formula & space group & case & method & remark & cell volume per atom [Å3/atom] \\
\hline
In$_{2}$Al$_{3}$As$_{3}$P$_{2}$ & R3m, No. 160 & at 4.5 GPa & AM05 & - & 22.9 \\
Mg$_{5}$STe$_{4}$ & R3m, No. 160 & - & DFT-r2SCAN & doubtful: two programs disagree under PBEsol & 31.4 \\
TaAl$_{2}$ & P6/mmm, No. 191 & - & DFT-r2SCAN & - & 16.0 \\
Cs$_{3}$KAg$_{2}$Sb$_{2}$ & Pm, No. 6 & - & DFT-HSE06 & - & 41.3 \\